Zr4ON3 in Cmmm; DFT (r2SCAN); theoretical bandgap energy: 0.00 eV